r2SCAN ΔSCF predicts that a hafnium–vacancy defect pair (Hf_{Zr}–v_{O}) in baddeleyite (ZrO₂) (charge 0, on the O site with 4 Zr at 2.15 to 2.27 Å, atom: Zr with 6 O at 2.05 to 2.26 Å, 2.2 Å from the defect) (remark: such values missed their lab check, which had only other elements) has a core-level Zr 3d binding-energy shift (relative to the perfect crystal) of -0.98 eV, an initial-state part of the Zr 3d shift (relative to the perfect crystal) of -0.43 eV and a final-state (screening) part of the Zr 3d shift (relative to the perfect crystal) of -0.55 eV.